Formula  Space group  System  Theory  Remark  Result  observed
tetragonal LiCuIn2Se4  #121  V_In^0, supercell size: 32 atoms  DFT-r2SCAN  -  avg. 1NN radial relaxation around the defect (+ outward, − inward) -0.159 Å; maximum host-atom displacement Δr_max 0.186 Å  -
tetragonal MnFe2F8(110) surface  #121  10.0 Å thin film  DFT-r2SCAN  not the ground state  IP 7.2 eV  -
tetragonal Ag2CdSiSe4  #121  Zn_Cd, 1/4 substitution  MACE-MPA-0+D3(BJ) (machine-learned potential)  -  substitution energy 0.0 eV  -
YTaN2O  Pmc21  (110) surface, 9.0 Å film  DFT-r2SCAN  -  surface formation energy 2.1 J/m2  -
SrRh2SiAs  I4mm  -  DFT-HSE06  -  DOS near EF (about ±0.4 eV) 0.370 states/eV per atom  -
monoclinic IrCo2(100) surface  #12  8.9 Å thin film  PBEsol+DMFT  -  largest persistent d-electron local moment in the paramagnet 1.354 μB; instantaneous d-shell moment (maximum over sites) 1.817 μB; quasi-particle mass in units of the bare band mass 2.429  -
orthorhombic RuCo2PtAl4  #65  Al_Ru^0, supercell size: 32 atoms  HSEsol  -  DOS near EF (about ±0.4 eV) 0.226 states/eV per atom; spin polarization near the Fermi level 12.07 %; total spin moment per cell 5.057 μB; largest single-site spin moment (m_max) 1.094 μB  -
monoclinic CuIn5Se8  #5  -  MGGAC  -  computed largest Eg near the Fermi energy 0.756 eV; computed HOMO-LUMO energy gap ΔEHL 0.756 eV  CuIn5Se8 (phase not stated): optical gap = 1.32 eV (ordered vacancy compound)